| compound | space group | case | theory | remark | result | experiment |
|---|---|---|---|---|---|---|
| TaWFeCoGeSi | P1 | - | r²SCAN | with spin-orbit coupling | ΔE vs. competing phases 91 meV per atom | - |
| monoclinic GdHf16VC9N36 | Cm, monoclinic | - | r²SCAN | - | shear modulus μ 35 GPa; Young's modulus E 98 GPa | - |
| YAu3Zn2 | P-3m1 | - | GGA-PBEsol | - | net magnetization 0.0 μB per atom | - |
| hexagonal Ba2AlTaO6 (barium aluminum tantalate) | P63/mmc, hexagonal | - | HSE | - | computed energy band gap 3.7 eV | - |
| KCuPtS3 | Cmcm | - | r²SCAN | - | minimum swap energy ΔE_swap over pairs of unlike atoms 0.52 eV | - |
| tetragonal Ru4Sc5Ba | P4/nmm, tetragonal | - | GGA-PBEsol | - | net magnetization 0.0 μB per atom | - |
| tetragonal YbLaAsTe | P4/mmm, tetragonal | - | r2SCAN+rVV10 | - | net magnetization 0.0 μB per atom | - |
| triclinic WMgLaBaO5N | P1, triclinic | - | r²SCAN | - | V/N 13 Å³/atom | - |
| triclinic Au12Ti28Si2C21 | P-1, triclinic | (001) facet | the study of adsorption in HSE06 (starting from r2SCAN's structures) | - | H adsorption energy (HSE06) -0.38 eV; Cl adsorption energy (HSE06) -0.99 eV; HSE06 adsorption energy difference ΔE_H* − ΔE_Cl* 0.61 eV | - |
| orthorhombic SiC (carborundum) | Pmc21, orthorhombic | - | HSE | - | computed lowest direct bandgap 3.09 eV | SiC (3C, F-43m): smallest direct gap 6.0 eV (298 K) |
| orthorhombic ordered In0.2Ga0.8Sb | Cmc21, orthorhombic | - | HSE | - | net magnetization 0.0 μB per atom | - |
| monoclinic Ba4Hf3O12 | C2/m, monoclinic | - | r2SCAN+rVV10 | - | shear modulus μ 65 GPa; Young's modulus E 166 GPa | - |
| SbO2F | P21/c | - | HSE | - | computed lowest direct bandgap 3.32 eV; computed band gap in the presence of spin-orbit coupling 3.30 eV | - |
| tetragonal ordered In0.5Ga0.5N | I-42d, tetragonal | - | r2SCAN+rVV10 | - | calculated density 6.67 g cm⁻³; ΔE vs. competing phases 31 meV per atom; atomization energy per atom 4.22 eV/atom | - |
| monoclinic Ti8C2N3 | C2/m, monoclinic | - | r²SCAN | - | elongation of the equilibrium crystal shape 1.03; Wulff shape flatness 1.05; area fraction of the dominant facet family in the Wulff shape 59 %; weighted surface energy of the Wulff shape 1.99 J/m^2; ΔEf (5 nm particle) -1.112 eV/atom; degree of sphericity of the equilibrium crystal habit 0.83 | - |
| tetragonal PdSr2BON | P4/nmm, tetragonal | - | r2SCAN+rVV10 | - | ΔEf -1.7 eV/atom | - |